compound, case, method, result
the transition state in the aqueous cleavage of the Si-F bond of SiH(SiH3)2-F (a cluster model of silicon after a halogen's etch) by water (helped by HF), "3 further explicit waters, etchant at 1 mol/L, direct path with no adduct; at this point: Si-O forms, Si-F breaks and 5 H transfers", ωB97M-V/SMD//B3LYP-D4, Si-F Wiberg bond order (bond to the leaving group) 0.30; intrinsic atomic orbital charge on the central Si 0.68 e; intrinsic atomic orbital charge on the leaving F -0.62 e; Si-O Wiberg bond order (forming bond) 0.47
the second transition state in the aqueous cleavage of the Si-F bond of Si(OH)2F-F by water, "3 further explicit waters, in pure water, associative path; at this point: H transfer", ωB97M-V/SMD//B3LYP-D4, Si-F Wiberg bond order (bond to the leaving group) 0.49; intrinsic atomic orbital charge on the central Si 1.96 e; intrinsic atomic orbital charge on the leaving F -0.66 e
third intermediate in the aqueous cleavage of the Si-F bond of SiF3-F by NH3, "3 further explicit waters, etchant at 1 mol/L, associative path; at this point: adduct", ωB97M-V/SMD//B3LYP-D4, Si-F Wiberg bond order (bond to the leaving group) 0.52; intrinsic atomic orbital charge on the central Si 1.99 e; intrinsic atomic orbital charge on the leaving F -0.60 e
second transition state in the aqueous cleavage of the Si-F bond of Si(OH)2F-F by water (helped by HF), "3 further explicit waters, etchant at 1 mol/L, associative path; at this point: Si-F breaks and 4 H transfers", ωB97M-V/SMD//B3LYP-D4, Si-F Wiberg bond order (bond to the leaving group) 0.21; intrinsic atomic orbital charge on the central Si 1.96 e; intrinsic atomic orbital charge on the leaving F -0.61 e
second intermediate in the aqueous cleavage of the Si-F bond of SiF3-F by H3PO4, "3 further explicit waters, etchant at 1 mol/L, associative path; at this point: adduct", ωB97M-V/SMD//B3LYP-D4, Si-F Wiberg bond order (bond to the leaving group) 0.49; intrinsic atomic orbital charge on the central Si 1.99 e; intrinsic atomic orbital charge on the leaving F -0.61 e
second transition state in the aqueous cleavage of the Si-F bond of SiH3-F by OH⁻, "3 further explicit waters, etchant at 1 mol/L, associative path; at this point: Si-F breaks", ωB97M-V/SMD//B3LYP-D4, Si-F Wiberg bond order (bond to the leaving group) 0.18; intrinsic atomic orbital charge on the central Si 1.04 e; intrinsic atomic orbital charge on the leaving F -0.67 e
SiH(SiH3)2-F(aq), before any attack on the bond shown by the dash, ωB97M-V/SMD//B3LYP-D4, Si-F Wiberg bond order (bond to the leaving group) 0.59; intrinsic atomic orbital charge on the central Si 0.74 e; intrinsic atomic orbital charge on the leaving F -0.60 e; HOMO energy -9.706 eV; LUMO energy (may be a diffuse state) 0.716 eV
first transition state in the aqueous cleavage of the Si-F bond of Si(OH)2F-F by OH⁻, "3 further explicit waters, etchant at 1 mol/L, associative path; at this point: Si-O forms and H transfer", ωB97M-V/SMD//B3LYP-D4, Si-F Wiberg bond order (bond to the leaving group) 0.56; intrinsic atomic orbital charge on the central Si 1.99 e; intrinsic atomic orbital charge on the leaving F -0.63 e; Si-O Wiberg bond order (forming bond) 0.22